Q: What does r²SCAN give for monoclinic LaY₃Bi₂AsTe (No. 12)?
A: The DOS within ~0.4 eV of E_F is 0.313 states/eV per atom and the mixing enthalpy with respect to P2/m La₄Bi₂AsTe and P2/m Y₄Bi₂AsTe is 26.21 meV/atom.

Q: What does HISS give for ScPd7Ga2 (I4/mmm)?
A: The DOS within ~0.2 eV of E_F is 0.134 states/eV per atom.

Task: estimate the GGA-PBEsol result for the (11-20) surface of Sc2TeSe (R-3m) (13.8 Å film).
Answer: work function φ 3.31 eV

Task: estimate the r²SCAN result for tetragonal BaIr₂Sn₂ (No. 139).
Answer: DOS within ~0.2 eV of E_F 0.308 states/eV per atom

Q: What does HSE06 give for a (110)-oriented cubic HfNH surface (No. 216) (10.4 Å thin film)?
A: The ionization energy is 5.03 eV.

Q: What does r²SCAN give for Ta substituting for Cr in K2MgH4Cr2O10 (P-1) (1 in 6)?
A: The substitution energy is -0.64 eV.

Q: What does HSE06 give for orthorhombic CuBiSF₂ (No. 63)?
A: The enthalpy of formation is -1.41 eV per atom.

Q: What does vdW-DF-cx give for the point defect v_Ta⁰ (site 2 of 2) in trigonal HfTa₂NbN₄ (No. 156) (32 atoms per supercell)?
A: The DOS within ~0.4 eV of E_F is 0.282 states/eV per atom.

Task: estimate the GGA-PBEsol result for ScTi3Ni8 (R3m).
Answer: enthalpy of formation -0.42 eV per atom

Q: What does r²SCAN give for a (001)-oriented tetragonal ordered Ta₀.₂Nb₀.₈ surface (No. 87) (9.8 Å thin film)?
A: The work function φ is 3.53 eV.

Q: What does GGA-PBEsol give for a (100) slab of BaZnTiSe₄ (thickness ≈ 12 Å, indices referred to the ordered cell, S substituted for the outermost Se)?
A: The electron affinity χ is 4.03 eV.

Task: estimate the r²SCAN result for a (010)-oriented orthorhombic K₂PdS₂ surface (No. 36) (22.9 Å thin film).
Answer: surface energy 0.59 J/m2

Task: estimate the r2SCAN+rVV10 result for the point defect Zr_Ti in rhombohedral TiVO₃ (No. 148) (1 of 8 replaced).
Answer: cell spin magnetic moment 0.000 μB and max. atomic spin moment m_s 2.011 μB

Q: What does HSE06 give for monoclinic ordered TlGaS₁.₅Se₀.₅ (No. 6)?
A: The calculated band gap E_g is 1.92 eV.

Q: What does r2SCAN+D3(BJ) give for the point defect v_S⁰ (site 3 of 5) in monoclinic ordered MoS₁.₂₅Se₀.₂₅Te₀.₅ (No. 6) (24 atoms per supercell)?
A: The mean radial shift ⟨Δr⟩ of the defect's first neighbours (negative if inward) is -0.019 Å and the greatest distance moved by any host atom is 0.057 Å.

Q: What does HSE06 give for a 2D form of monoclinic MnAsSe₄ (No. 12) (1-layer slab) (remark: doubtful: it includes the strain energy of another functional's geometry)?
A: The enthalpy of formation is -0.22 eV per atom.

Task: estimate the r²SCAN result for the (10-11) surface of Rh2ZnSn4 (R-3m) (7.4 Å film).
Answer: surface energy 0.81 J/m2

Task: estimate the GGA-PBEsol result for Bi substituting for Sb in Zr6PtSb2 (P31m) (1 in 12).
Answer: substitution energy 0.91 eV

Task: estimate the r²SCAN result for a (100)-oriented tetragonal WMoCr surface (No. 129) (6.1 Å thin film).
Answer: DOS within ~0.2 eV of E_F 1.049 states/eV per atom

Task: estimate the MS-PBEl result for Mg2PdBi (P4/mmm) (remark: doubtful: it includes the strain energy of another functional's geometry).
Answer: enthalpy of formation -0.44 eV per atom

Task: estimate the GGA-PBEsol result for In substituting for Sn in Ba3SnN (Pm-3m) (1 in 8).
Answer: DOS within ~0.4 eV of E_F 1.078 states/eV per atom

Task: estimate the GGA-PBEsol result for orthorhombic ZrTiNi₂InSb (No. 43).
Answer: enthalpy of formation -0.58 eV per atom

Q: What does r²SCAN give for the point defect Co_Fe in tetragonal FeAl₃Si₂ (No. 108) (1 of 4 replaced)?
A: The DOS within ~0.4 eV of E_F is 0.231 states/eV per atom.

Q: What does HSE06 give for the point defect Cd_Mg in cubic CaMgAg₄ (No. 216) (1 of 4 replaced)?
A: The DOS within ~0.4 eV of E_F is 0.376 states/eV per atom.

Q: What does r²SCAN give for the (100) surface of Cu7GaSi2 (I4/mmm) (5.9 Å film)?
A: The ⟨d_NN⟩ is 2.363 Å, the vertical distance between the film's topmost and bottommost nuclei is 4.363 Å and the minimum interatomic distance is 2.319 Å.

Task: estimate the mBEEF result for the point defect v_Au⁰ (next to 1 Au and 2 Ga) in orthorhombic Sr₂Au₃Ga (No. 25) (24-atom host supercell, chemical potentials taken from the elemental phases) (remark: doubtful: it includes the strain energy of another functional's geometry).
Answer: defect formation enthalpy ΔH_f 1.73 eV

Q: What does WC give for orthorhombic Ti₂Ni₃Si₄ (No. 64) (remark: doubtful: it includes the strain energy of another functional's geometry)?
A: The enthalpy of formation is -0.78 eV per atom.

Task: estimate the vdW-DF2 result for rhombohedral Mg₄Pt₂Ag (No. 166).
Answer: DOS within ~0.4 eV of E_F 0.331 states/eV per atom

Q: What does r²SCAN give for a neutral N interstitial in YScN2 (R3m) (48-atom cell, from the pure elements)?
A: The defect formation enthalpy ΔH_f is 2.70 eV.

Task: estimate the HSE06 result for the (001) surface of Pb2CdTe3 (Immm) (13.2 Å film).
Answer: electron affinity χ 3.76 eV

Q: What does r2SCAN+SOC give for cubic Mg₂YAg (No. 216)?
A: The DOS within ~0.4 eV of E_F is 0.543 states/eV per atom.

Task: estimate the GGA-PBEsol result for a (100)-oriented tetragonal SrPdCuGe₂ surface (No. 119) (4.3 Å thin film).
Answer: work function φ 3.62 eV